DFT results

When a free-standing (111) slab of monoclinic (P21/c) ZrO2 with 5 cation layers (with 2 × (O replaced by NH) on each face per 49 Å² cell) is calculated with LDA on r2SCAN+rVV10 geometries (remark: not checked against measurements), the surface energy per unit area (mean of both faces, relative to the crystal and free NH3 and H2O at 0 K) is 2.09 J/m², the E − E_ref (ref.: bulk monoclinic P21/c with isolated NH3 and H2O at 0 K) is 645.3 meV per cation and the energy per O-to-NH exchange on the clean film by reaction with NH3 and loss of H2O (products minus reactants) is 0.884 eV.
When the reaction Hf(NEtMe)4 → Hf(NEtMe)3* + NEtMe* (with further changes of bonds; Hf(NEtMe)4 = tetrakis(ethylmethylamido)hafnium) on clean C54-TiSi2(001) surface (1.57 nm² cell) is calculated with RPBE//r2SCAN+rVV10 (remark: r2SCAN+rVV10 missed its lab check on barriers; its electronic state is in doubt; other bonds change too; the saddle may be that of another motion; the slab has a lower form), the transition-state energy relative to the separated reactants is 0.58 eV.
We ran DFT (r2SCAN) on a freestanding [0001]-oriented nanowire, 0.59 nm in diameter, of molybdenum phosphide in P-6m2 (6 atoms per repeat, as Mo3P3, 300 K, current along the wire) (remark: not checked against measurements) and found that its ballistic conductance at -0.2 eV relative to the Fermi level is 0.971 G₀, its ballistic conductance at -0.1 eV relative to the Fermi level is 0.999 G₀, its ballistic conductance at +0.1 eV relative to the Fermi level is 1.29 G₀ and its ballistic conductance at +0.2 eV relative to the Fermi level is 2.43 G₀.
We ran B2GP-PLYP-D3(BJ)//ωB97X-D3(BJ) on the gas-phase EI fragmentation CHF2CN + e⁻ → [CF2CN]⁺ + H + 2e⁻ (parent molecule: difluoroacetonitrile) (remark: this method's mean absolute error is over its lab check's limit) and found that its thermochemical threshold at 0 K is 13.49 eV.
We ran DFT (r2SCAN) on O on N's site next to O on N's site in β-Si3N4 in P63/m (in its lowest form at each charge) (remark: not checked against measurements) and found that its lowest eigenvalue of the elastic dipole tensor in charge state 0 (positive for lattice expansion) is 2.1 eV, its intermediate eigenvalue of the elastic dipole tensor in charge state 0 (positive for lattice expansion) is 11.6 eV and its elastic dipole tensor, max. principal value (q = 0, > 0 for expansion) is 20.5 eV.
When the model's 100 Ge atoms bonded to four Ge in the Ge in a stack of pseudomorphic Ge on Si(001) is calculated with PBEsol on HSE06 geometries (remark: atoms' shifts narrowly missed their lab check; one small model of the interface), the avg. initial-state Ge 2p CLS vs. mean BE of interior Ge is 0.00 eV, the lowest initial-state contribution to the Ge 2p chemical shift from the mean peak position inside the germanium is 0.00 eV and the highest initial-state germanium 2p binding energy minus the corresponding mean inside the Ge is 0.01 eV.
We ran r2SCAN-D4//ωB97X-D3(BJ) on the bimolecular oxidative-addition reaction between IrCl(CO)3(g) and H2(g) producing IrH2Cl(CO)3(g) (remark: the same calculation in ωB97M-V missed its lab check on activation energies) and found that its activation enthalpy at 298 K relative to the separated reactants on the singlet surface is 43.6 kJ mol⁻¹.
When vacancy-mediated migration of lithium in molybdenum disilicide in I4/mmm (on Si's site, paired with a vacancy of Si, rich limits set by the pure elements or spontaneous vacancies, ignoring other compounds) is calculated with optB86b-vdW on r2SCAN geometries (remark: the same calculation in r2SCAN missed its lab check; may not be converged with the cell's size; diffusion in real samples may be far faster), the activation energy of diffusion with equilibrium vacancies, Mo-rich is 2.51 eV and the activation energy of diffusion with equilibrium vacancies, Si-rich is 3.20 eV.
When H atom elimination from SiHClI2 upon gas-phase electron capture to leave the SiClI2⁻ anion is calculated with PBE0-D3(BJ)//ωB97X-D3(BJ) (remark: not checked against measurements), the thermochemical threshold at 0 K is 0.38 eV.
When a freestanding [100]-oriented nanowire, 1.84 nm in diameter, of ruthenium aluminide in Pm-3m (60 atoms per repeat, as Al30Ru30, 300 K, current along the wire, by projection on atomic spheres) is calculated with DFT (r2SCAN) (remark: magnetic here, unlike the bulk, perhaps spuriously; functionals differ widely on its moments; the k-mesh may miscount a channel), the relative contribution of under-coordinated atoms to the ballistic conductance is 45.0 %.
We ran r2SCAN-D4//PBE0-D3(BJ) on the gas-phase reaction Rh(thd)3 + H2 → RhH(thd)2 + Hthd (thd: 2,2,6,6-tetramethyl-3,5-heptanedionato) (remark: not checked against measurements; oxidative addition wasn't searched) and found that its HTS − ΣH(separated reactants) at 298 K, one step is 159.4 kJ mol⁻¹.
We ran binary-encounter-Bethe (BEB) theory on Hartree-Fock orbitals with an ωB97M-V threshold on gaseous Y(NH2)2 (name: diamidoyttrium) (remark: not checked against measurements; Hartree-Fock's electronic state may differ from DFT's) and found that its maximum of the total ionization cross section σ_ion(E) for electron collisions is 10.7 Å² and its electron energy at the peak of the ionisation cross section is 64 eV.
We ran ωB97M-V//r2SCAN+rVV10 on the reaction Zn* + 2 Cl* + THF(g) → Zn vacancy + ZnCl2(THF)(g) at a top Zn atom (originally bonded to 4 Cl) on (100) crystal face of the δ form of ZnCl2 (1.82 nm² cell) (remark: not checked against measurements) and found that its energy change of the overall reaction per etched atom is 1.69 eV.
When the reaction HfCp(NMe2)3 → C11H22HfN3* + H* (by C-H scission; HfCp(NMe2)3 = (cyclopentadienyl)tris(dimethylamido)hafnium) at a full inhibitor layer of hexanethiol (bound by HexSH → C6H13S* + ½ H2; 6.1 per nm²), less one molecule per cell, on bare (111) face of copper (1.48 nm² cell, gas at 10 Pa) is calculated with transition-state theory on optB88-vdW//r2SCAN+rVV10 (remark: not checked against measurements; a lower path may exist; a surface atom is drawn up, over an unknown barrier; from a constrained structure, not a true saddle; the final products' energy is unknown; with estimated vibrations), the common logarithm of the net per-site reaction rate in s⁻¹ at 150 °C, competition from other reactions ignored is -34.0, the common logarithm of the net per-site reaction rate in s⁻¹ at 250 °C, competition from other reactions ignored is -28.0 and the common logarithm of the net per-site reaction rate in s⁻¹ at 350 °C, competition from other reactions ignored is -23.9.
When wurtzite AlN with Be on 6.25% of the cation sites and compensating vacancies on 2.08% of the N sites (stress-free, one quasi-random Al45Be3N47 cell, uniform polarization reversal through the layered hexagonal structure) is calculated with r2SCAN+rVV10, the transition-state cell volume normalized per cation site is 19.38 Å3, the c/a at the transition state is 1.293 and the computed bandgap (at the transition state) is 1.66 eV.
When gaseous PdO(OH)⁺ (triplet, cation of: hydroxooxopalladium) is calculated with ωB97X-D3(BJ), the shortest centre–ligand Pd–O bond distance is 1.769 Å, the longest Pd–O distance from the central atom to a ligand is 2.024 Å and the oxygen–palladium–oxygen angle is 177 degrees.
When adsorbed PH on Al/Co-terminated CoAl(110) is calculated with optB88-vdW//rev-vdW-DF2 (remark: the same calculation in rev-vdW-DF2 missed its lab check), the formation energy referenced to gas-phase PH3 and H2 is -1.50 eV.
When TiO2:Gd,Ta (rutile, 1 Gd_Ti + 1 Ta_Ti in 8 f.u.) (lowest arrangement found, stress-free, space group Cm, the ideal rutile cell's axes a ≤ b) is calculated with DFT (PBEsol) (remark: the same calculation in PBEsol on the r2SCAN+rVV10 structure missed its lab check; its symmetry isn't settled), the ion-clamped dielectric constant in the a direction is 6.05, the high-frequency dielectric constant along b is 6.05 and the ε∞ (E ∥ c) is 7.12.
We ran DFT (r2SCAN) on Sn-on-Ga substitutional defect near the amorphous Al2O3/amorphous InGa3Zn2O8 heterointerface (0.7 Å into the amorphous InGa3Zn2O8 from interface 1) (remark: one site in one model; shallow levels aren't counted) and found that its equilibrium charge state over the entire bandgap of amorphous InGa3Zn2O8 is 1 e.
We ran r2SCAN+rVV10//rev-vdW-DF2 on the reaction Ru(EtCp)(dmpd)(g) + 28 N2O(g) → Ru(s) + 14 CO2(g) + 10 H2(g) + 28 N2(g) (dmpd: 2,4-dimethylpentadienyl) (remark: this method missed its lab check, putting depositions too far uphill) and found that its reaction energy (electronic) is -64.37 eV, its ΔrG at 200 °C, pi = 1 bar for every gas is -82.71 eV, its ΔrG at 300 °C, pi = 1 bar for every gas is -85.90 eV and its ΔrG at 400 °C, pi = 1 bar for every gas is -89.17 eV.
When gaseous HOI (name: hypoiodous acid) is calculated with CCSD(T)//ωB97X-D3(BJ) (remark: not checked against measurements), the first vertical ionization energy is 9.73 eV, the first adiabatic ionization energy is 9.69 eV, the EA (vertical) is 0.55 eV, the adiabatic electron affinity (EA_a) is 1.50 eV and the anion vertical detachment energy is 2.70 eV.
We ran rev-vdW-DF2 with HSE06 band edges on an indium-on-aluminum substitution (In_{Al}) in CuAu-ordered Ga0.5Al0.5As in P-4m2 (an ordered alloy, with the pure elements as reservoirs) (remark: not checked against measurements) and found that its midgap formation energy is 0.84 eV and its thermodynamically stable charge state at EF = E_VBM + Eg/2 is 0.00 e.
When Bi6 cluster adsorbed on monolayer MoS2 (lowest form found, unreacted with the surface) is calculated with r2SCAN+rVV10 (remark: this method missed its lab check), the energy gain per atom on clustering of isolated adatoms (positive if clustering is favorable) is 1.78 eV, the cohesive energy per atom of the adsorbed cluster, including its bonding to the surface, vs. free atoms (positive = bound) is 2.10 eV, the energy to split into supported clusters of 4 and 2 atoms is 1.39 eV and the energy to split into supported clusters of 3 and 3 atoms is 2.48 eV.
We ran r2SCAN+rVV10 on the etch step (*Ge)3GeCl + Cl(g) → (*Ge)2GeCl2 + *Ge• (Cl• breaking the Ge-Ge back bond) on Ge(111), with one Cl on each top Ge atom (1.25 nm² cell) (remark: without the halogen atom's spin-orbit coupling) and found that its zero-point energy correction to the pre-reaction adsorption energy is 0.01 eV.
When an isolated Sb adatom at a close-packed step edge of Mo(110) is calculated with transition-state theory on r2SCAN+rVV10 (remark: this method missed its lab check on barriers; the slab's magnetism may be an artefact), the intralayer hop rate per path on the terrace, 25 °C is 35 s⁻¹, the intralayer hop rate per path on the terrace, 100 °C is 5000 s⁻¹, the intralayer hop rate per path on the terrace, 250 °C is 1.4e+06 s⁻¹ and the intralayer hop rate per path on the terrace, 400 °C is 3.3e+07 s⁻¹.
When the reaction N-AlMe2* + NH3 + NH3 → N-AlMe(NH2)* + CH4 + NH3 (co-reactant's ligand exchange; following N-H* + AlMe3 → N-AlMe2* + CH4; the grafted Al is bonded to one N and one NH2 of the surface) on AlN(10-10) with Al-NH2 and N-H surface groups, one on each top Al and N atom (0.93 nm² cell) is calculated with ωB97M-V//r2SCAN+rVV10 (remark: r2SCAN+rVV10 missed its lab check on barriers; a higher saddle may lie on the way), the forward reaction barrier from the adsorbed state is 2.26 eV, the transition-state energy relative to the separated reactants is 1.49 eV and the barrier for the back reaction of the adsorbed products is 2.73 eV.
We ran DD-PBE0 on interstitial H in amorphous InGaZnO4 (remark: a learned potential made the glass; the activation energy is too high, to judge by measurements) and found that its standard deviation across samples of the long-range diffusion barrier starting from the lowest-energy site, charge +1 is 0.18 eV.
We ran RPBE//rev-vdW-DF2 on surface decomposition of SiHF3* to SiF3* + H* on the Si termination of Mo5Si3(110) (remark: not checked against measurements) and found that its energy of reaction with all species adsorbed separately is -0.70 eV.
When aqueous Ge-Si scission with F⁻ as the etching species (GeF3-SiH3 cluster for SiGe) (3 further explicit waters, etchant at 1 mol/L, associative path) is calculated with DLPNO-CCSD(T)/CBS//B3LYP-D4 plus ωB97M-V/SMD solvation (remark: this method missed its lab check; no saddle was found, so a constrained structure stands in for it; in ωB97M-V/SMD it lies below a neighboring minimum, so is no barrier from that side), the G_rel of the 1st TS (forming Ge–F bond, 25 °C, zero at separated reactants) is 35.9 kJ mol⁻¹.
When a calcium–fluorine divacancy (V_{Ca}–V_{F}) in cubic calcium fluoride (in its lowest form at each charge) is calculated with DFT (r2SCAN) (remark: not checked against measurements), the Ω_rel for q = -1 with EF at the valence-band maximum is 9.1 Å3, the relaxation volume for q = -1, EF at the CBM is -1.7 Å3, the sensitivity of the defect formation energy to biaxial tensile strain in the (001) plane, charge state -1, electron chemical potential at the VBM is -73 meV/%, the lowest slope of formation energy vs. tensile strain among defect orientations, uniaxial stress along [110], charge -1, Fermi level at the valence band maximum is -29 meV/% and the max. dE_f/dε over orientations (uniaxial stress ∥ [110], tensile ε > 0, q = -1, EF = E_VBM) is -10 meV/%.
When Al0.75Sc0.25N:Gd (4.17 cat%), layered hexagonal structure with the layers fixed flat (stress-free, one quasi-random Al34Sc12Gd2N48 cell) is calculated with DFT (PBEsol) (remark: not checked against measurements), the energy referenced to the wurtzite polymorph is 100.7 meV per formula unit.
We ran PBE0-D3(BJ) on the gas-phase reaction ZnI2 → ZnI + I and found that its Zn-I bond length to the leaving ligand in the reactant is 2.396 Å, its total Mayer-Wiberg bond order to the leaving ligand is 0.58, its relaxed force constant of the bond that breaks is 184 N/m, its net Bader charge on the leaving group in the reactant is -0.39 e and its vertical bond dissociation energy, electronic energy only is 339 kJ mol⁻¹.